compound & space group & system & theory & net spin magnetisation per cell [Bohr magnetons] & highest spin moment of any atom [Bohr magnetons] \\
\hline
GaSe & P-6m2 & Fe substituting for Ga (site 2 of 2), 1 out of 16 & PBE+D3(BJ) & 3.001 & 2.820 \\
InGa3Al2P6 & P3m1 & neutral P vacancy (site 4 of 6), 36-atom cell & LAK & 1 & 0.145 \\